First-principles data

With LAK on r2SCAN geometries, we obtain for an O atom (bonded to 2 In and 1 Zn at 1.88 to 2.07 Å) in non-crystalline In-Zn oxide of metal composition In:Zn = 2:1 (defect-free, quenched sample 4) (remark: such values missed their lab check; a learned potential made the glass) a nuclear quadrupole coupling constant C_Q of ¹⁷O of 4.84 MHz.
With r2SCAN + one-dimensional multiphonon theory with HSE06 coupling, we obtain for Ti-site Rh (Rh_Ti) in rutile titanium dioxide (P42/mnm, #136) (net spin 2 μB at charge +1 and 1 μB at charge 0, in a metastable form at charge +1 and 0) (remark: depends on the cell's size; other routes probably dominate; such values missed their lab check badly, and real capture can be far faster) an electron capture cross section by direct multiphonon emission at 300 K for the defect in charge state +1 of 3e-23 cm².
Calculations on the band of the O-H stretch of OH bonded to Hf (the 2nd highest in wavenumber of 3 such; one mode per cell) at the reacting site before the step Hf-O-H* + SiH(NMe2)3 → Hf-O-SiH(NMe2)2* + HNMe2 (earlier: HfCl4 binds at O-H and loses Cl as HCl, then H2O replaces the grafted group's Cl with OH, releasing HCl (three times)) on hydroxylated (101) face of α-cristobalite SiO2 with 4.9 OH nm⁻² present as single silanols (1.6 nm² cell) with rev-vdW-DF2 (remark: not checked against measurements) yield a surface-normal component of the infrared intensity per cell of 0.6 km/mol.
With G0W0@ωB97X-D3(BJ)//ωB97X-D3(BJ), we obtain for gaseous GaCl(OH)2 (name: chlorodihydroxogallium) an ionization energy of occupied level 1, counted from the highest, degenerate levels grouped of 12.1 eV.